Computed values

In2GeSiO7 (space group C2/m, no. 12), C2/m site ordering, fraction of unlike pairs = 100%
functional: r²SCAN
remark: doubtful
orientationally averaged effective hole mass (harmonic average): 3.526 mₑ

sodium lanthanum titanate (space group Amm2, no. 38), shear strain of +5.4% between the [010] and [001] directions
functional: r²SCAN
remark: doubtful
orientationally averaged effective hole mass (harmonic average): 1.284 mₑ

LaScAl2O6 (space group I-42m)
functional: AM05
orientationally averaged effective hole mass (harmonic average): 1.039 mₑ

CuScW2O8 (space group P2, no. 3)
functional: LAK
remark: doubtful
orientationally averaged effective hole mass (harmonic average): 2.236 mₑ

SrSnO3 (space group Pm-3m), at 20 GPa
functional: PBEsol
remark: doubtful
orientationally averaged effective hole mass (harmonic average): 0.915 mₑ

LaNbO4 (space group P-4m2)
functional: PBE
orientationally averaged effective hole mass (harmonic average): 7.536 mₑ

K2AgAlCl6 (space group Fm-3m, no. 225), under biaxial strain of +1.6% in the (001) plane, other dimensions fixed
functional: GLLB-SC
remark: doubtful
orientationally averaged effective hole mass (harmonic average): 1.100 mₑ

MgZnO2 (space group P3m1, no. 156), under biaxial strain of -1% in the (10-10) plane
functional: PBE
remark: doubtful
orientationally averaged effective hole mass (harmonic average): 0.765 mₑ

Pb4SSeTe2 (space group C2/m, no. 12), [100] axis strained uniaxially by -1.5%
functional: rev-vdW-DF2
remark: doubtful
orientationally averaged effective hole mass (harmonic average): 0.131 mₑ

ScB3N4 (space group Cm)
functional: PBE
remark: doubtful
orientationally averaged effective hole mass (harmonic average): 1.702 mₑ

YGaN2 (space group R-3m, no. 166)
functional: LDA
orientationally averaged effective hole mass (harmonic average): 0.703 mₑ

BaPb2Sn3O9 (space group P4/mmm)
functional: SCAN
remark: doubtful
orientationally averaged effective hole mass (harmonic average): 1.478 mₑ